First-principles data

HI* + O* -> OH* + I* step on the Ru(0001) slab / RPBE//rev-vdW-DF2 (remark: not checked against measurements) / surface reaction energy ΔE, each adsorbate in its own cell: -1.57 eV
the aqueous cleavage of the Si-Si bond of Si(OH)3-SiH3 (a cluster model of silicon) by HF with acetic acid, 3 further explicit waters, etchant at 1 mol/L, its parts already together, associative path / ωB97M-V/SMD//B3LYP-D4 (remark: this method missed its lab check) / overall free-energy barrier ΔG‡ (25 °C, largest climb from the reactants or any earlier minimum): 68.1 kJ mol⁻¹ / log10 of the reaction rate per bond in 1/s from the Eyring equation at 25 °C with the preassociated etchant complex at 1 M: 0.9
aqueous conversion of [Co(CH2N5)2(H2O)4] (octahedral, quartet, ligand bound by 2 ring N) to [Co(CH2N5)2(H2O)3] (trigonal bipyramidal, quartet, ligand bound by 2 ring N), balanced by liquid water; ligand, in any protonation state: 5-aminotetrazolate / LC-ωPBE-D3(BJ)/SMD//B3LYP-D4 with no outer waters (remark: not checked against measurements) / standard Gibbs energy change (ΔG°, 25 °C): 7.7 kJ mol⁻¹
ScF3(100) at its fivefold site, reaction Sc(CO)2* + 3 F* → Sc vacancy + ScF3(CO)2(g) at a top Sc atom (originally bonded to 5 F), 1.62 nm² cell / rev-vdW-DF2//r2SCAN+rVV10 (remark: not checked against measurements; a state may be metastable; the vacancy's form may be peculiar to r2SCAN+rVV10) / ΔE_des of the etch product: 4.03 eV
the gas-phase abstraction GeCl2 + SiH3 → GeCl + SiH3Cl / CCSD(T)//ωB97X-D3(BJ) (remark: the same calculation in ωB97M-V missed its lab check on activation energies; its basis overbinds saddles with such heavy atoms, so the barrier is probably too low) / enthalpy barrier at 298 K with respect to the free reactants on the doublet potential energy surface: -31.4 kJ mol⁻¹
α-quartz silicon dioxide, Cu interstitial complexed with substitutional C on the Si site, charge +1, C2 symmetry, local vibrational mode: the 3rd highest of 4, in a phonon gap / RPBE at r2SCAN's lattice (remark: its lab check passed, but had no case like this; the structure may be metastable in r2SCAN) / harmonic frequency: 896 cm⁻¹
amorphous In-Ga-Zn oxide (In:Ga:Zn = 10:1:1), O atom (bonded to 3 In; 3.02 Å from the defect) at an O vacancy holding one H (charge +1; as H on metal; the missing O was bonded to 2 In and 1 Ga; nearest metals Ga at 2.0 Å, In at 2.4 Å, In at 2.7 Å, In at 3.1 Å and In at 3.3 Å) / HSE06 on r2SCAN geometries (remark: such values missed their lab check; a learned potential made the glass) / ¹⁷O quadrupole coupling constant (C_Q): 6.81 MHz
dissociation of adsorbed AlH3F into adsorbed AlH2F and H on W(110) / RPBE//rev-vdW-DF2 (remark: this method puts whole depositions too far uphill) / surface reaction energy ΔE, each adsorbate in its own cell: -0.23 eV